1. NbGaGe in Cmcm: DFT (r2SCAN) magnetization M 0.00 Bohr magnetons per atom
2. HoFe2Al in R-3m: DFT (r2SCAN) ρ_calc 7.80 g cm⁻³, energy above the lowest-energy combination of other phases 31 meV atom⁻¹, DOS at the Fermi level 0.61 per eV per atom
3. CaSeO3 in P21/c: DFT (r2SCAN) E_f -2.04 eV per atom
4. ScIn3Se6 in R3: DFT (r2SCAN) compression modulus 68 GPa
5. Ba4SnS5 in I4: r²SCAN+rVV10 cell volume per atom 31.3 Å^3/atom
6. Ca3Ga5 in Cmcm: DFT (r2SCAN) fully quasi-harmonic mean linear thermal expansivity at T = 300 K computed with r2SCAN 18.7 ppm/°C, r²SCAN fraction of the positive part of CTE(300 K) compensated by modes with γi < 0 0.00 %, lowest principal thermal expansivity at 300 K from r²SCAN 14.9 ppm/°C, maximum directional CTE α_max (r2SCAN, 300 K) 19.5 ppm/°C
7. Ga2AlN3(132) in Imm2: DFT (r2SCAN) E_surf 2.20 J/m^2
8. Li5Fe7O12 in C2: derived from the RPA on the spins' coupling (on r²SCAN+U's orbitals) RPA energy of the ferromagnetic state relative to the most stable antiparallel order 43 meV per magnetic atom
9. Fe3Pd4Cu in P4/mmm: DFT (r2SCAN) shear modulus 65 GPa, modulus of elasticity in tension 174 GPa
10. BaIr2In3(11-21) in P6/mmm: r²SCAN+rVV10 E_surf 0.81 J/m^2
11. Nb3Tc2 in I4/mmm: r²SCAN+rVV10 E_f -0.36 eV per atom
12. LiCrSnO4 in Imma: hybrid DFT (HSE06) theoretical band-gap energy 4.10 eV
13. RbZnCl3 in Cmc21: G0W0 with the Bethe-Salpeter equation (from r²SCAN) theoretical optical gap E_opt from G_0W_0 plus the Bethe-Salpeter equation 6.57 eV, lowest zero-momentum exciton energy EX (G0W0/BSE) 6.57 eV, theoretical exciton binding energy Eb accounted for in the optical band gap 0.87 eV
14. MnFeGa2 in P4/mmm: PBEsol+DMFT at 600 K with a fixed double counting proportion of states on the magnetic ions at the poorer edge of the DMFT band gap, defined as 0 if the gap is absent or set by a broad band 0.00 %, DMFT lasting moment m averaged over the Mn sites 2.84 μ_B
15. Sb16Se21S3 in P-1: hybrid DFT (HSE06) theoretical Eg^dir 1.53 eV
16. Sn5S6(110) in C2/m: DFT (r2SCAN) E_surf 0.09 J/m^2